Calculated properties

When La$_2$Pt$_4$GaSn$_3$ in P$\bar{4}$m2, no. 115 is calculated with r²SCAN, the spectral extent of optical hyperbolicity is 0.00 eV and the average imaginary part of the interband relative permittivity (800–2500 nm) is 33.
We ran r²SCAN on LaZn$_2$Sn$_2$ in I4/mmm, no. 139 and found that its spectral extent of optical hyperbolicity is 0.00 eV and its average imaginary part of the interband relative permittivity (800–2500 nm) is 33.
When La$_4$RuCu in C2/c, no. 15 is calculated with r²SCAN, the spectral extent of optical hyperbolicity is 0.00 eV and the average imaginary part of the interband relative permittivity (800–2500 nm) is 51.
We ran r²SCAN on Mg$_3$Pd$_2$PtIn$_3$ in P$\bar{6}$2m, no. 189 and found that its spectral extent of optical hyperbolicity is 0.00 eV and its average imaginary part of the interband relative permittivity (800–2500 nm) is 48.
When Sc$_5$RhPt$_4$ in P4/mmm, no. 123 is calculated with r²SCAN, the spectral extent of optical hyperbolicity is 0.00 eV and the average imaginary part of the interband relative permittivity (800–2500 nm) is 17.
We ran r²SCAN on Sr$_2$BiZrO$_6$ in P2$_1$/c, no. 14 and found that its spectral extent of optical hyperbolicity is 0.00 eV and its average imaginary part of the interband relative permittivity (800–2500 nm) is 0.00.
When TiTa3Nb3 in P21/m is calculated with r²SCAN, the spectral extent of optical hyperbolicity is 0.00 eV and the average imaginary part of the interband relative permittivity (800–2500 nm) is 35.
We ran r²SCAN on Ag$_2$CuGeS$_4$ in I$\bar{4}$, no. 82 and found that its spectral extent of optical hyperbolicity is 0.00 eV and its average imaginary part of the interband relative permittivity (800–2500 nm) is 5.4.
When YMg$_5$Ag$_2$ in Immm, no. 71 is calculated with r²SCAN, the spectral extent of optical hyperbolicity is 0.00 eV and the average imaginary part of the interband relative permittivity (800–2500 nm) is 41.
When MgScZr$_2$N$_4$ in Imma, no. 74 is calculated with r²SCAN, the spectral extent of optical hyperbolicity is 0.00 eV and the average imaginary part of the interband relative permittivity (800–2500 nm) is 0.81.
We ran r²SCAN on Ca$_3$Pt$_2$Zn$_9$ in Immm, no. 71 and found that its spectral extent of optical hyperbolicity is 0.00 eV and its average imaginary part of the interband relative permittivity (800–2500 nm) is 48.
We ran r²SCAN on Y$_3$Zn$_8$In in R3m, no. 160 and found that its spectral extent of optical hyperbolicity is 0.00 eV and its average imaginary part of the interband relative permittivity (800–2500 nm) is 59.
When CaZnGa in P6$_3$/mmc, no. 194 is calculated with r²SCAN, the spectral extent of optical hyperbolicity is 0.00 eV and the average imaginary part of the interband relative permittivity (800–2500 nm) is 30.
When Sc$_2$ZrN in Immm, no. 71 is calculated with r²SCAN, the spectral extent of optical hyperbolicity is 0.00 eV and the average imaginary part of the interband relative permittivity (800–2500 nm) is 22.
We ran r²SCAN on Ti$_3$Ni$_{12}$Sb in P4/mmm, no. 123 and found that its spectral extent of optical hyperbolicity is 0.00 eV and its average imaginary part of the interband relative permittivity (800–2500 nm) is 45.
We ran r²SCAN on Sr$_2$CuZn$_3$ in Fmmm, no. 69 and found that its spectral extent of optical hyperbolicity is 0.00 eV and its average imaginary part of the interband relative permittivity (800–2500 nm) is 21.
We ran r²SCAN on MgZn$_2$Al$_3$ in Immm, no. 71 and found that its spectral extent of optical hyperbolicity is 0.00 eV and its average imaginary part of the interband relative permittivity (800–2500 nm) is 53.
When CaRh$_3$ZnSi in P$\bar{6}$m2, no. 187 is calculated with r²SCAN, the spectral extent of optical hyperbolicity is 0.00 eV and the average imaginary part of the interband relative permittivity (800–2500 nm) is 38.
When Ti$_5$ZnAl$_2$ in I4/mmm, no. 139 is calculated with r²SCAN, the spectral extent of optical hyperbolicity is 0.00 eV and the average imaginary part of the interband relative permittivity (800–2500 nm) is 49.
When Mg$_5$RhAg in P4/mmm, no. 123 is calculated with r²SCAN, the spectral extent of optical hyperbolicity is 0.00 eV and the average imaginary part of the interband relative permittivity (800–2500 nm) is 38.
When AgGa5Sn in P4/mmm is calculated with r²SCAN, the spectral extent of optical hyperbolicity is 0.00 eV and the average imaginary part of the interband relative permittivity (800–2500 nm) is 72.
We ran r²SCAN on Ba2AgAu4Sn3 in P-4m2 and found that its spectral extent of optical hyperbolicity is 0.00 eV and its average imaginary part of the interband relative permittivity (800–2500 nm) is 27.
We ran r²SCAN on Y$_2$AgSi in Amm2, no. 38 and found that its spectral extent of optical hyperbolicity is 0.00 eV and its average imaginary part of the interband relative permittivity (800–2500 nm) is 24.
When Ti2PtGa in P4/mmm is calculated with r²SCAN, the spectral extent of optical hyperbolicity is 0.00 eV and the average imaginary part of the interband relative permittivity (800–2500 nm) is 39.
We ran r²SCAN on IrPd5 in Cmmm and found that its spectral extent of optical hyperbolicity is 0.00 eV and its average imaginary part of the interband relative permittivity (800–2500 nm) is 74.
When CoRuP$_4$ in P2/m, no. 10 is calculated with r²SCAN, the spectral extent of optical hyperbolicity is 0.17 eV and the average imaginary part of the interband relative permittivity (800–2500 nm) is 3.4.
We ran r²SCAN on CaPt$_2$In$_7$ in I4/mmm, no. 139 and found that its spectral extent of optical hyperbolicity is 0.00 eV and its average imaginary part of the interband relative permittivity (800–2500 nm) is 42.
We ran r²SCAN on Fe$_5$Ge in P$\bar{3}$m1, no. 164 and found that its spectral extent of optical hyperbolicity is 0.00 eV and its average imaginary part of the interband relative permittivity (800–2500 nm) is 37.
When La$_3$NiSn$_7$ in Amm2, no. 38 is calculated with r²SCAN, the spectral extent of optical hyperbolicity is 0.00 eV and the average imaginary part of the interband relative permittivity (800–2500 nm) is 43.
We ran r²SCAN on La$_3$Au$_2$Ga$_3$ in Cmcm, no. 63 and found that its spectral extent of optical hyperbolicity is 0.00 eV and its average imaginary part of the interband relative permittivity (800–2500 nm) is 36.
We ran r²SCAN on Ca$_8$LaPt$_6$ in R$\bar{3}$, no. 148 and found that its spectral extent of optical hyperbolicity is 0.00 eV and its average imaginary part of the interband relative permittivity (800–2500 nm) is 34.
We ran r²SCAN on Ca$_2$AuAl in P2$_1$/m, no. 11 and found that its spectral extent of optical hyperbolicity is 0.00 eV and its average imaginary part of the interband relative permittivity (800–2500 nm) is 33.